Within DFT (r2SCAN), orthorhombic Al1 Mg2 Pt2 [Immm, No. 71] is found to have a mean Bader basin volume (Mg) of 6.0 Å³, a mean Bader basin volume (Pt) of 33.1 Å³ and a mean Bader basin volume (Al) of 8.1 Å³. Fr2WI6 [Fm-3m] was studied in r2SCAN+U+rVV10, where its electrons per atom (filled shells, W 5d) equals 4.5, its band centre from the valence band top (filled shells, W 5d) equals -2.92 eV, its electrons per atom (filled shells, I 5p) equals 5.4 and its band centre from the valence band top (filled shells, I 5p) equals -1.52 eV. tetragonal Ca2 P3 Pd7 Zn1 [I-4m2, No. 119] was studied in DFT (r2SCAN), where its colour CIELAB (L*) equals 77, its colour CIELAB (a*) equals -4, its colour CIELAB (b*) equals 3 and its colour CIELAB (C*) equals 5. orthorhombic Fe6 Ge6 Ni1 [Immm, No. 71] was studied in DFT (r2SCAN), where its plasma frequency equals 1.95 eV, its rms Fermi velocity equals 2.01 ×10⁵ m/s, its resistivity times mean free path equals 28.8 ×10⁻¹⁶ Ω m², its lowest plasma frequency equals 1.51 eV, its highest plasma frequency equals 2.25 eV and its resistivity times mean free path along best axis equals 20.5 ×10⁻¹⁶ Ω m². tetragonal Cs1 F4 Rb1 Sr1 [I4mm, No. 107] was studied in r2SCAN shifted to the HSE06 gap, where its onset of direct absorption at 1 per μm equals 7.72 eV, its calculated onset above band gap equals 0.18 eV, its onset of direct absorption at 10 per μm equals 9.11 eV, its direct absorption at 589 nm equals 0.00 per μm and its efficiency of an ideal solar cell 0.5 μm thick by direct absorption equals 0.0 %. Within DFT (r2SCAN), monoclinic C2 Fr2 K1 O6 [C2/m, No. 12] is found to have a calculated band gap with spin-orbit coupling of 0.00 eV. hexagonal Al1 Dy1 Zn1 [P63/mmc, No. 194] was studied in DFT (r2SCAN), where its mean Bader basin volume (Dy) equals 18.0 Å³, its mean Bader basin volume (Zn) equals 24.3 Å³ and its mean Bader basin volume (Al) equals 19.1 Å³. Within DFT (r2SCAN), monoclinic As1 P1 Sc4 Te2 [P2/m, No. 10] is found to have an interband ε2 (3 eV) of 8.8 and an interband ε2 (5 eV) of 9.1. monoclinic sodium cobalt(II) phosphate (NaCoPO4) [P21/c, No. 14] was studied in hybrid DFT (HSE06), where its calculated least direct gap equals 5.05 eV. tetragonal F2 Fr1 Na1 [P4/nmm, No. 129] was studied in r2SCAN with spin–orbit coupling, where its valence spin splitting equals 0.00 meV, its valence spin splitting coefficient α equals 0.00 eV Å, its conduction spin splitting equals 0.00 meV and its conduction spin splitting coefficient α equals 0.00 eV Å. Within r2SCAN+rVV10, monoclinic Bi4 Ca2 La1 Pa1 [P2/m, No. 10] is found to have a formation energy of -0.90 eV per atom. CaPdIO6 [P-31c] was studied in DFT (r2SCAN), where its mean Bader charge (Ca) equals 1.69 e, its mean Bader charge (Pd) equals 1.32 e, its mean Bader charge (I) equals 3.59 e and its mean Bader charge (O) equals -1.10 e. Within DFT (r2SCAN), hexagonal tantalum(III) nitride (TaN) [P-62m, No. 189] is found to have a colour CIELAB (L*) of 71, a colour CIELAB (a*) of 1, a colour CIELAB (b*) of -3 and a colour CIELAB (C*) of 3. Within DFT (r2SCAN), the Mössbauer signal from 119Sn nuclei in orthorhombic Au14 Ge1 Sn1 [Amm2, No. 38] is found to have an isomer shift against CaSnO3 or SnO2 (Sn) of 2.21 mm/s and a quadrupole splitting (Sn) of 0.09 mm/s. Lu6Co2Ga [Immm] was studied in DFT (r2SCAN), where its mean Bader charge (Lu) equals 1.02 e, its mean Bader charge (Co) equals -2.01 e and its mean Bader charge (Ga) equals -2.12 e. CdSe [P63/m] was studied in r2SCAN+rVV10, where its formation energy equals -0.60 eV per atom. In the lab, CdSe (P63mc) shows a formation enthalpy of -32.6 kcal/mol, or -0.707 eV/atom (300 K).